ordered ZnS$_{0.5}$Te$_{0.5}$ in P3m1, uniaxial strain ε = +3% along [11-20]; MACE-MPA-0 (machine-learned potential) (remark: without LO-TO splitting); ω$_{max}$(Γ) 285 1/cm
ThOHI in R-3m; rVV10; bulk modulus B$_{0}$ 47 GPa
CsRbLi$_{2}$I$_{4}$ in Imm2, ε$_{biax}$ = +2% in the (100) plane; DFT (PBEsol); computed E$_{g}$ (direct) 3.688 eV
CdGaAsTe in R3m; DFT-LDA; lowest optical phonon frequency at Γ (imaginary shown as negative) 36.88 1/cm
Zr3CoPtNiAl3 in P-6; DFT (PBEsol); lowest optical phonon frequency at Γ (imaginary shown as negative) 120.0 1/cm
Sc$_{2}$GaAlN$_{4}$ in P4/mmm, under 3 GPa; WC; volume per atom 10 Å^3/atom
Sr2Mg2Pt2Si3Ge in C2; rev-vdW-DF2 (remark: doubtful: it includes the strain energy of another functional's geometry); ΔE$_{f}$ -0.7 eV/atom
CaPd$_{2}$P$_{4}$ in I4/mmm; DFT (PBEsol); ΔE$_{f}$ -0.6 eV/atom